DFT-r2SCAN run on amorphous gallium-zinc oxide (2:1 Ga:Zn), O atom (bonded to 2 Ga and 1 Zn at 1.83 to 1.91 Å), defect-free quenched configuration #3 (remark: such values missed their lab check; a learned potential made the glass) finished: ¹⁷O quadrupole coupling constant (C_Q) = 6.69 MHz, EFG tensor asymmetry = 0.39
DFT-r2SCAN run on amorphous gallium-zinc oxide (5:1 Ga:Zn), O atom (bonded to 3 Ga at 1.80 to 2.17 Å), defect-free quenched configuration #5 (remark: such values missed their lab check; a learned potential made the glass; the sign means little, as η is near 1) finished: ¹⁷O quadrupole coupling constant (C_Q) = -5.48 MHz, EFG tensor asymmetry = 0.96
LAK on r2SCAN geometries run on a-In–Ga–Zn–O with cation ratio In:Ga:Zn = 3:2:1, O atom (bonded to 2 In and 2 Ga; 3.32 Å from the defect) at an O vacancy holding one H (charge +1; as H on metal; the missing O was bonded to 1 In, 1 Ga and 1 Zn; nearest metals Ga at 1.8 Å, In at 2.1 Å, Zn at 2.3 Å, Ga at 3.1 Å and In at 3.7 Å) (remark: such values missed their lab check; a learned potential made the glass) finished: ¹⁷O quadrupole coupling constant (C_Q) = 2.87 MHz
HSE06 on r2SCAN geometries run on a-In–Ga–Zn–O with cation ratio In:Ga:Zn = 1:4:1, O atom (bonded to 1 Ga and 3 Zn at 1.84 to 2.16 Å), defect-free quenched configuration #8 (remark: such values missed their lab check; a learned potential made the glass; the sign means little, as η is near 1) finished: ¹⁷O quadrupole coupling constant (C_Q) = -3.54 MHz
HSE06 on r2SCAN geometries run on amorphous gallium-zinc oxide (1:1 Ga:Zn), O atom (bonded to 1 Ga and 2 Zn; 3.78 Å from the defect) at interstitial H (charge +1; as a hydroxyl; nearest metals Zn at 2.2 Å, Zn at 2.5 Å, Ga at 2.7 Å, Zn at 2.7 Å and Ga at 2.8 Å) (remark: such values missed their lab check; a learned potential made the glass; includes a lasting rearrangement of the glass; the sign means little, as η is near 1) finished: ¹⁷O quadrupole coupling constant (C_Q) = -4.96 MHz
HSE06 on r2SCAN geometries run on amorphous In-Ga oxide (In:Ga = 2:1), O atom (bonded to 2 In and 1 Ga; 3.06 Å from the defect) at an O vacancy holding one H (charge +1; as H on metal; the missing O was bonded to 4 In; nearest metals In at 2.2 Å, In at 2.2 Å, In at 2.5 Å, In at 2.6 Å and Ga at 3.6 Å) (remark: such values missed their lab check; a learned potential made the glass; the sign means little, as η is near 1) finished: ¹⁷O quadrupole coupling constant (C_Q) = 4.17 MHz